Formula; Symmetry; Functional; Enthalpy of mixing ΔH_mix from the Ama2 end members Ba2SiS4 and Ba2SiTe4 [meV/atom]
Ba2SiTeS3; Cc; r2SCAN; -11.05
Ba4Si2Te5S3; P1; PBEsol; -15.22